DFT results

- bcc-Fe Σ25(534) STGB with tilt axis [11$\bar{2}$]: RPBE (remark: the same calculation in r2SCAN missed its lab check) grain boundary energy 1.310 J/m^2
- hcp Ru asymmetric GB, 55°, ($\bar{1}$1 7 4 1)/($\bar{3}$ 4 $\bar{1}$ $\bar{6}$): PBEsol (remark: not checked against measurements) grain boundary energy 2.34 J/m^2
- Σ25 (430)[001] symmetric tilt grain boundary in rock-salt MgO: PBEsol (remark: not checked against measurements; may depend on the cell's size) grain boundary energy 1.456 J/m^2
- Σ35 (513)[11-2] symmetric tilt grain boundary in rock-salt HfN: r2SCAN (remark: not checked against measurements) grain boundary energy 1.966 J/m^2, V$_{exc}$ per unit area 0.62 Å
- Σ53 (950)[001] symmetric tilt grain boundary in fcc Cu: PBEsol (remark: the same calculation in r2SCAN missed its lab check) grain boundary energy 1.045 J/m^2
- Σ59 (553)[1-10] symmetric tilt grain boundary in rock-salt ZrN: RPBE (remark: not checked against measurements) grain boundary energy 1.980 J/m^2
- asymmetric 43.2° grain boundary (5 -8 4)/(-10 -2 1) (Σ35) in L12 Zr3Al: RPBE (remark: not checked against measurements) grain boundary energy 0.94 J/m^2
- Σ21 (4-21)[11-2] symmetric tilt grain boundary in diamond-cubic C: HSE06 (remark: not checked against measurements) grain boundary energy 4.355 J/m^2